Computed values

formula & symmetry & case & method & result \\
\hline
In$_{3}$Na & Pm$\bar{3}$m & - & vdW-DF-cx & bulk modulus K 33 GPa \\
cubic Laves phase Al$_{2}$Ca & - & +2% biaxial strain in the (001) plane & WC & electronic DOS in a window of about ±0.2 eV centered on the Fermi energy 0.462 states/eV per atom \\